Calculated properties

LAK on r2SCAN geometries gives a Zn atom (bonded to 5 O at 1.89 to 2.47 Å) in gallium zinc oxide (amorphous, 1 Ga per 1 Zn) (defect-free, quenched sample 8) (remark: such values missed their lab check; a learned potential made the glass; the sign means little, as η is near 1) a ⁶⁷Zn quadrupole coupling constant (C_Q) of -18.3 MHz.
LAK on r2SCAN geometries gives a Zn atom (bonded to 4 O; 3.76 Å from the defect) at an O vacancy with one H 2.6 Å away (charge -1; as H on metal; the missing O was bonded to 1 Ga and 2 Zn; the metals nearest to the vacant site are Zn at 1.4 Å, Zn at 1.5 Å, Zn at 1.8 Å, Ga at 2.5 Å and Zn at 2.9 Å) in gallium zinc oxide (amorphous, 1 Ga per 5 Zn) (remark: such values missed their lab check; a learned potential made the glass; it may ionize in a larger cell; metals trap two of the electrons, and in HSE06 such forms are almost never as stable as charge +1) a ⁶⁷Zn quadrupole coupling constant (C_Q) of 13.3 MHz.
r2SCAN gives a Zn atom (bonded to 4 O; 3.83 Å from the defect) at interstitial H (charge -1; as a hydroxyl; nearest metals Zn at 2.5 Å, Zn at 2.6 Å, Zn at 2.6 Å, In at 2.7 Å and In at 2.8 Å) in indium zinc oxide (amorphous, 2 In per 1 Zn) (remark: such values missed their lab check; a learned potential made the glass; it may ionize in a larger cell; metals trap two of the electrons, and in HSE06 such forms are almost never as stable as charge +1) a ⁶⁷Zn quadrupole coupling constant (C_Q) of 25.7 MHz and an asymmetry ηQ of the quadrupole coupling tensor of 0.52.
HSE06 on r2SCAN geometries predicts that a Zn atom (bonded to 4 O; 2.16 Å from the defect) at interstitial H (charge -1; as a hydroxyl; nearest metals Zn at 2.2 Å, Zn at 2.4 Å, Zn at 2.4 Å, Zn at 2.4 Å and Zn at 2.7 Å) in gallium zinc oxide (amorphous, 1 Ga per 2 Zn) (remark: such values missed their lab check; a learned potential made the glass; metals trap two of the electrons, and in HSE06 such forms are almost never as stable as charge +1; includes a lasting rearrangement of the glass) has a ⁶⁷Zn quadrupole coupling constant (C_Q) of -13.5 MHz.
r2SCAN predicts that a Zn atom (bonded to 4 O; 3.66 Å from the defect) (the higher in coupling of 2 such) at an O vacancy holding one H (charge -1; as H on metal; the missing O was bonded to 1 In and 3 Zn; nearest metals Zn at 1.9 Å, Zn at 2.0 Å, Zn at 2.1 Å, In at 2.6 Å and Zn at 3.1 Å) in amorphous In-Zn oxide (In:Zn = 1:5) (remark: such values missed their lab check; a learned potential made the glass; metals trap two of the electrons, and in HSE06 such forms are almost never as stable as charge +1; the sign means little, as η is near 1) has a ⁶⁷Zn quadrupole coupling constant (C_Q) of -11.7 MHz and an asymmetry ηQ of the quadrupole coupling tensor of 0.91.
r2SCAN gives a Zn atom (bonded to 4 O; 3.53 Å from the defect) (the higher in coupling of 2 such) at an O vacancy (charge 0; the missing O was bonded to 3 In; nearest metals In at 1.9 Å, In at 2.0 Å, In at 2.6 Å, Ga at 2.7 Å and Ga at 3.2 Å) in amorphous In-Ga-Zn oxide (In:Ga:Zn = 2:1:3) (remark: such values missed their lab check; a learned potential made the glass; the sign means little, as η is near 1) a ⁶⁷Zn quadrupole coupling constant (C_Q) of 25.6 MHz and an asymmetry ηQ of the quadrupole coupling tensor of 0.94.
HSE06 on r2SCAN geometries gives a Zn atom (with a share of the trapped electrons; neighbours O at 1.94, 2.05 and 2.23 Å; nearest metal In at 2.68 Å; 1.95 Å from the defect) at an O vacancy with one H 4.8 Å away (charge -1; as H on metal; the missing O was bonded to 1 In and 2 Zn; the metals nearest to the vacant site are In at 1.4 Å, Zn at 2.0 Å, Zn at 2.5 Å, Zn at 3.1 Å and Zn at 3.3 Å) in amorphous In-Ga-Zn-O (In:Ga:Zn = 1:1:2) (remark: such values missed their lab check; a learned potential made the glass; metals trap two of the electrons, and in HSE06 such forms are almost never as stable as charge +1) a ⁶⁷Zn quadrupole coupling constant (C_Q) of 27.4 MHz and an asymmetry ηQ of the quadrupole coupling tensor of 0.75.
LAK on r2SCAN geometries gives a Zn atom (bonded to 4 O at 1.90 to 2.19 Å) in amorphous In-Ga-Zn-O (In:Ga:Zn = 2:3:1) (defect-free, quenched sample 6) (remark: such values missed their lab check; a learned potential made the glass) a ⁶⁷Zn quadrupole coupling constant (C_Q) of 30.1 MHz.